First-principles data

Q: What does a dielectric-dependent hybrid with spin–orbit coupling give for the β-Al<sub>0.25</sub>In<sub>0.25</sub>Ga<sub>1.5</sub>O<sub>3</sub>–β-Al<sub>0.5</sub>In<sub>0.25</sub>Ga<sub>1.25</sub>O<sub>3</sub> heterointerface, pseudomorphic on β-Al<sub>0.25</sub>In<sub>0.25</sub>Ga<sub>1.5</sub>O<sub>3</sub>(−201)?
A: The conduction band offset ΔE<sub>c</sub> (positive if lower in the first layer) is 0.172 eV, the calculated band gap of the first layer is 4.95 eV and the calculated band gap of the second layer is 5.07 eV.

Task: estimate the HSE06 with spin–orbit coupling result for Si0.5625Ge0.4375/Si0.90625Sn0.09375 on Si0.90625Sn0.09375(110).
Answer: conduction band offset ΔE<sub>c</sub> (positive if lower in the first layer) -0.215 eV, valence band offset ΔE<sub>v</sub> (positive if lower in the second layer) 0.0693 eV and calculated band gap of the first layer 1.01 eV

Q: What does HSE06 with spin–orbit coupling give for the GaSb–AlSb<sub>0.875</sub>As<sub>0.125</sub> heterointerface, pseudomorphic on GaSb(001)?
A: The conduction band offset ΔE<sub>c</sub> (positive if lower in the first layer) is 0.406 eV, the valence band offset ΔE<sub>v</sub> (positive if lower in the second layer) is 0.513 eV, the calculated band gap of the first layer is 0.589 eV and the calculated band gap of the second layer is 1.51 eV.

Q: What does HSE06 with spin–orbit coupling give for Zn0.0625Cd0.9375S/In0.9375Ga0.0625As0.875P0.125 on Hg0.5Cd0.5S(110) (remark: this method failed a lab check: barrier for electrons)?
A: The conduction band offset ΔE<sub>c</sub> (positive if lower in the first layer) is -0.127 eV.